Compound	System	Theory	Remark	⁶⁷Zn quadrupole coupling C_Q (eQV_zz/h) [MHz]	η (EFG)
InGaZnO4 quenched into the amorphous state at 3 K ps⁻¹	Zn atom (bonded to 4 O; to 5 O without the defect; 2.30 Å from the defect) at an O vacancy holding one H (charge +1; as H on metal; the missing O was bonded to 1 In, 1 Ga and 2 Zn; nearest metals Zn at 1.8 Å, In at 2.2 Å, Zn at 2.3 Å, Zn at 3.0 Å and Ga at 3.1 Å)	DFT-r2SCAN	such values missed their lab check; a learned potential made the glass	19.9	0.85